According to ωB97M-V//ωB97X-D3(BJ), the gas-phase dissociative ionization e⁻ + TiCl3(hfac) → TiCl2(hfac) + Cl⁺ + 2 e⁻ (hfac: hexafluoroacetylacetonato) (remark: not checked against measurements) has a thermochemical threshold at 0 K of 15.84 eV. According to PBEsol ΔSCF on HSE06 geometries, an In atom (bonded to 5 O at 2.11 to 2.38 Å; 4.4 Å from the defect's centre; 0.7 Å into the amorphous Al2O3 from the interface) at an O vacancy with added H (charge +3; 3.4 Å into the amorphous Al2O3 from the interface) in a stack of amorphous InGaZnO4 capped with amorphous Al2O3 (remark: atoms' shifts narrowly missed their lab check; one small model of the interface; includes a wider rearrangement of the stack; atoms move off their sites; the passivant doesn't stay bonded at the defect) has a ΔE_B(In 3d) relative to the same atom in the defect-free system of 0.68 eV, a contribution of initial-state effects to the indium 3d XPS shift compared with the same atom without the defect of 0.70 eV and a contribution of final-state screening to the indium 3d XPS shift compared with the same atom without the defect of -0.02 eV. According to r²SCAN on r²SCAN+rVV10 geometries, the 2H polytype of WSe2 (P63/mmc) with antimony replacing 6.25% of the selenium (2.0×10²¹ dopant atoms per cm³) (periodically doped bulk layered solid, neutral dopants, cell held at the pristine r2SCAN+rVV10 size and shape, no spin-orbit interaction) (remark: the same calculation in HSE06 missed its lab check) has an optical effective mass m*_opt (undoped host, rigid bands, same hole concentration) of 0.904 mₑ and an unscreened Drude plasma frequency of the pure host with equivalent rigid-band hole doping of 1.75 eV. According to HSE06 ΔSCF on r²SCAN geometries, the nearest metal to an H on metal at interstitial H (charge -1) in amorphous-phase In2O3 (remark: not checked against measurements; a learned potential made the glass; without the cell's charged background, about 0.2 eV higher per unit of positive charge; some sites aren't minima in HSE06; some sites include a lasting rearrangement of the glass; most sites probably have a lower form) has an In 3d ⟨ΔE_b⟩ over 28 In sites (zero at the mean In binding energy of the film without defects) of -0.16 eV, a minimum In 3d core-level shift (CLS) across 28 In sites, referenced to the mean In binding energy in the defect-free film of -0.54 eV, an In 3d chemical shift with respect to the average In 3d binding energy in the defect-free film, highest of 28 sites where that atom is indium of 0.32 eV, an In 3d core-level binding energy shift relative to the In average in the defect-free film, averaged over the 8 sites bonded to 4 O and 1 H of -0.10 eV, an In 3d core-level binding energy shift relative to the In average in the defect-free film, averaged over the 16 sites bonded to 5 O and 1 H of -0.24 eV and an In 3d core-level binding energy shift relative to the In average in the defect-free film, averaged over the 3 sites bonded to 6 O and 1 H of 0.02 eV. According to RPBE//rev-vdW-DF2, SiH3SiH2 adsorbed on Si-terminated NbSi2(10-12) precovered with 5.2 I per nm² (1.53 nm² cell) (remark: the same calculation in rev-vdW-DF2 missed its lab check on clean surfaces; the layer rearranges into a higher form than its reference, and a lower one may exist) has a formation energy relative to SiH4(g) and H2(g) of 0.11 eV. At the r2SCAN level, P on Si's site next to interstitial H in alpha-quartz SiO2 (P3221) (net spin 1 μB at charge +1 and 0 μB at charge 0, in a metastable form at charge +1) (remark: one charge is never the lowest (negative U); such values missed their lab check) shows a reorganisation energy λ for q = 0, starting at the q = +1 equilibrium geometry of 3.81 eV. According to r²SCAN ΔSCF on HSE06 geometries, an O atom (bonded to 2 Al at 1.68 to 1.74 Å with an angle of 125°; 2.1 Å from the defect's centre; 1.7 Å into the amorphous Al2O3 from the interface) at an O vacancy (charge +2; 0.5 Å into the amorphous Al2O3 from the interface) in a stack of amorphous SiO2 capped with amorphous Al2O3 (remark: atoms' shifts narrowly missed their lab check; one small model of the interface; includes a wider rearrangement of the stack) has a ΔE_B(O 1s) relative to the same atom in the defect-free system of -1.48 eV. At the binary-encounter-Bethe (BEB) theory on G0W0 levels//ωB97X-D3(BJ) level, gaseous CI2 (name: diiodomethylene) (remark: not checked against measurements) shows an electron kinetic energy at the ionisation cross-section peak (E_peak) of 56 eV. According to r2SCAN, a N–Zn defect pair (N_O–Zn_Ga) in β-Ga2O3 (C2/m) (charge +3, at a 4-fold site of Ga and a 3-fold site of O, C1 but nearly Cs symmetry, atom: the defect's N, with 2 O as neighbours) has a maximum eigenvalue of the atom's 3×3 on-site Hessian block (all other atoms frozen) of 36.1 eV/Å², a middle eigenvalue of the on-site force-constant matrix with all other atoms held fixed of 21.2 eV/Å² and a smallest eigenvalue of the on-site force-constant matrix with all other atoms held fixed of 7.08 eV/Å². At the r²SCAN+rVV10 level, the removal of one surface atom as GaCl3(g) on GaN(10-10) terminated by one NH2 per top Ga and one H per top N, after NH2→Cl substitution of 6.1 per nm² (surface unit cell of 0.99 nm²) (remark: not checked against measurements; an upper bound) shows an E_removal (easiest site found, any ligands from the surface) of 6.16 eV. According to r²SCAN+rVV10 on rev-vdW-DF2 geometries, an ordered monolayer of the phosphonic acid C2H7O3P (R-PO(OH)2 → RPO3H* + H*, R = ethyl, H* on a surface anion) on uncovered (110) surface of TiO2 with the rutile structure (5.23 molecules/nm², 2 per cell) (remark: not checked against measurements; sensitive to the slab's thickness; not every molecule is bonded to the surface; a proton has passed between the heads, so the equation gives their average form) has a SAM formation energy per molecule vs the unfunctionalized surface and gas-phase precursor (negative if exothermic) of -2.18 eV. At the RPBE on rescaled r²SCAN geometries level, a freestanding [111]-oriented nanowire, 1.97 nm in diameter, of Ta (Im-3m) (48 atoms per unit cell, T = 300 K, transport along the wire axis) (remark: not checked against measurements; the k-mesh may miscount a channel) shows a ballistic conductance G_b of 25.9 G₀, a ballistic conductance normalised to cross-sectional area of 0.649 ×10¹⁵ S/m², a specific ballistic conductance (G/A) divided by its bulk value of 0.384 and a relative conductivity σ/σ_bulk (constant-τ approximation, same τ for both) of 0.191. At the DD-PBE0 on HSE06 geometries level, a La–Si defect pair (La_Al–Si_Al) in α-Al2O3 (R-3c) (charge 0, spin 1/2, about C1 symmetry, nucleus: Al with 6 O at 1.71 to 2.05 Å, 3.91 Å from the atom with the most spin) (remark: this charge is never the stable one) shows an aluminum-27 nuclear quadrupole coupling eQV_zz/h of -14.5 MHz and an atomic spin population (Voronoi partitioning) of 0.009 electrons. At the r²SCAN+rVV10 level, Mg- and W-codoped o-Hf0.5Zr0.5O2 (Pca2₁), Mg at 3.12% and W at 3.12% of the cation sublattice (no applied stress, one quasirandom Hf15Zr15MgWO64 supercell, single-domain homogeneous reversal by way of the T phase (P4_2/nmc)) (remark: the tetragonal structure is no minimum here, so the path may pass by others) shows a volume per cation at the transition state of 33.49 Å^3 and a calculated band-gap energy (at the transition state) of 3.2 eV. At the r2SCAN level, Ag at the Sn position (Ag_Sn) in rutile SnO2 (P42/mnm) (total magnetization (μB): 2 for q = -1, 1 for q = -2) (remark: one charge would lose its carrier to a band; such energies were too low in their lab check) shows an E_abs for electron photoemission to the conduction band from q = -2 (vertical) of 0.31 eV and a vertical emission energy for radiative hole capture at charge state -2 of 1.47 eV. According to r2SCAN, Mo at the Al position (Mo_Al) in ordered AlSb0.125As0.875 (F-43m) (ordered alloy, 16e site, first shell of 3 As and 1 Sb atoms, mean neighbour distance 2.49 Å) has a closest molybdenum–arsenic distance, charge state +1 of 2.49 Å, a displacement of Mo from the lattice site in charge state +1 of 0.10 Å, a closest molybdenum–arsenic distance, charge state 0 of 2.51 Å and a displacement of Mo from the lattice site in charge state 0 of 0.20 Å. According to r2SCAN, the 11 O atoms (those within 4 Å of the defect) at an O vacancy (charge +2; the missing O was bonded to 4 In; nearest metals In at 2.3 Å, In at 2.5 Å, In at 2.7 Å, In at 2.8 Å and Zn at 3.1 Å) in amorphous In-Zn mixed oxide with a molar In-to-Zn ratio of 1:1 (remark: not checked against measurements; a learned potential made the glass; includes a lasting rearrangement of the glass; without the cell's charged background, about 0.2 eV higher per unit of positive charge) has a site-averaged initial-state O 1s CLBE shift relative to the same sites without the defect of 0.20 eV. At the rev-vdW-DF2 level, the band of the in-plane vibration of H bonded to three Rh (the lower in wavenumber of 2 such; one mode per cell) at the reacting site after the step SiH2Cl* → SiH2* + Cl* (earlier: SiH2Cl2 dissociates at its bond to Cl) on clean (111) surface of rhodium (1.0 nm² supercell) (remark: not checked against measurements; the product may have lower forms) shows an IR intensity per cell with the field normal to the surface of 0.0 km/mol. According to rev-vdW-DF2, the reaction ZrCp2Cl2* + H* → ZrCpCl2* + CpH* on Si-terminated ZrSi2(021) (axes c < a < b) (remark: the barrier may be far too high, as the path may not begin at the reactant's lowest pose; DFT didn't follow the whole path) has a Zr-C bond length in the transition state (breaking bond) of 2.62 Å, a C···H distance in the TS geometry (bond making) of 1.64 Å, a ν‡ (magnitude of the imaginary frequency, fixed slab) of 658 cm⁻¹, a Bader charge on the adsorbate in the transition state (net) of -0.51 e and a zero-point energy correction to the forward activation energy of -0.10 eV. At the r²SCAN ΔSCF on r²SCAN+rVV10 geometries level, a C atom (in CH3; bonded to 3 H, and to Pt of the surface) of the adsorbed product of the step SiMe3* → SiMe2* + Me* (earlier: SiMe3(NMe2) dissociates at its bond to NMe2) on clean (111) surface of platinum (surface coverage 0.94 nm⁻²) (remark: not checked against measurements; the program warned about the relaxation's electronic state; the product may have lower forms) shows a core-level C 1s binding-energy shift (relative to C bonded to 3 H and Si in gaseous SiMe3(NMe2), after adding the adsorbate-free surface's work function) of -0.75 eV, an initial-state C 1s CLS (ref.: C bonded to 3 H and Si in gas-phase DMATMS, work function Φ of the adsorbate-free surface added) of 2.23 eV and a C 1s final-state shift relative to C bonded to 3 H and Si in gas-phase DMATMS (vacuum-referenced by adding the adsorbate-free surface's work function) of -2.98 eV. According to r2SCAN, an O atom (bonded to 3 In; 3.79 Å from the defect) at interstitial H (charge -1; as a hydroxyl; nearest metals Zn at 2.2 Å, In at 2.3 Å, In at 2.6 Å, In at 2.8 Å and In at 3.4 Å) in amorphous In-Zn oxide (In:Zn = 5:1) (remark: such values missed their lab check; a learned potential made the glass; it may ionize in a larger cell; metals trap two of the electrons, and in HSE06 such forms are almost never as stable as charge +1) has a ¹⁷O quadrupole coupling C_Q (eQV_zz/h) of 5.59 MHz and an electric-field-gradient (EFG) asymmetry η of 0.22. According to r2SCAN, Sn at the Σ7 symmetric tilt GB with (321) boundary plane and [-111] rotation axis in fcc Ir (0.83 nm² per solute atom) (remark: this method missed its lab check) has an E_seg at the most favorable segregation site, relative to a substitutional site in bulk Ir (negative if bound) of -0.79 eV. According to r²SCAN+rVV10, the band of the rock of SiH3 bonded to Si (2 modes per cell) at the reacting site after the step Si2H6(g) → Si2H5* + H* (at two neighbouring top atoms (bare Si and bare Si)) on otherwise hydrogen-covered silicon (111) face (1.2 nm² supercell) (remark: the product may have lower forms) has a fraction of the band's vibrational character from the assigned motion of 57 %. At the HSE06 level, a S–vacancy defect pair (S_O–V_O) in monoclinic HfO2 (P21/c) (energetically preferred configuration in each charge state) (remark: the supercell may bias an open shell's anisotropy; its two charges lie on unlike sites or axes; not checked against measurements) shows a defect level E(+1/0) − E_v, hydrostatic strain with ΔV/V₀ = -1.5% of 4.448 eV, a defect level E(+1/0) − E_v, hydrostatic strain with ΔV/V₀ = +1.5% of 4.466 eV, a CTL (+1/0) referenced to the valence band edge, -2% in-plane biaxial strain on (001) of 4.583 eV, a CTL (+1/0) referenced to the valence band edge, +2% in-plane biaxial strain on (001) of 4.363 eV, a Fermi level above E_V at which the stable charge state changes between +1 and 0, at -1% strain under uniaxial stress along [100] of 4.450 eV and a Fermi level above E_V at which the stable charge state changes between +1 and 0, at +1% strain under uniaxial stress along [100] of 4.450 eV.